Simulation summary

HSE predicts that the barium iron niobium oxide Ba2FeNbO6 (space group P4/mmm) (remark: not the ground state) has a largest on-site spin moment of 4.025 μB. GGA-PBE gives a neutral sulfur-site vacancy in CaO4S (space group F-43m) (supercell of 24 atoms) (remark: doubtful) a largest on-site spin moment of 1.324 μB.